DFT results

Within DFT (r2SCAN), Si1 V5 (space group Cmmm, No. 65) is found to have a magnetic moment of 0.0 μB per atom.

a (010)-oriented Al1 Sc1 Te3 surface (space group Ama2, No. 40) (terminated by Te over Te and Al, from the bulk band edges) was studied in r2SCAN+rVV10, where its electron affinity equals 4.4 eV.

Within hybrid DFT (HSE06), O vacancy in HfZrO4 (space group P-1) (site 2i at 0.43 0.17 0.34) (remark: further charges may be stable) is found to have an emission width at 300 K (hole capture at charge +1) of 0.68 eV.

a (111)-oriented Heusler ScPd₂In surface (terminated by Pd over In and, on the other side, terminated by Sc over Pd) was studied in DFT (r2SCAN), where its mean surface energy equals 1.46 J/m² and its mean tensile surface stress averaged over directions equals 1.3 N/m.

Hf1 N4 Sc5 (space group C2/m, No. 12) was studied in DFT (r2SCAN), where its formation energy equals -1.7 eV per atom.

Lu migration by the vacancy mechanism in Lu2Si2O7 (space group C2/m) (charge: 3, path: the easiest that leads in all three directions) was studied in r2SCAN on a learned potential's paths, where its migration barrier in all three directions equals 3.34 eV.

a (100)-oriented Ga1 Hf1 Ir1 Ru1 surface (space group F-43m, No. 216) (terminated by RuIr over HfGa) was studied in DFT (r2SCAN), where its work function equals 4.2 eV.

Within r2SCAN+rVV10, P1 S2 Sc1 Se2 (space group P-1, No. 2) is found to have an exfoliation energy of 16.2 meV/Å², an exfoliation energy of 56 meV/atom, a layer ionisation energy of 6.43 eV, a layer electron affinity of 4.53 eV and a layer thickness between outermost nuclei of 4.94 Å.